Simulation summary

| Formula | Space group | Case | Functional | ΔH_sol(Sb) [eV] | ΔH_sol(Sb) at saturation [eV] | Relaxation volume of the Sb solute [Å^3] |
|---|---|---|---|---|---|---|
| B20 CoSi | P2_13, cubic | Sb as a dilute alloying solute | r2SCAN | 2.02 | 2.21 | 9.6 |
| PtSi2 | Pnnm | dilute Sb solute | r2SCAN | 0.46 | 0.63 | 9.2 |